Calculated properties

## MgCd2Se3 (#12)
optB86b-vdW results
calculated gap between filled and empty levels: 0.000 eV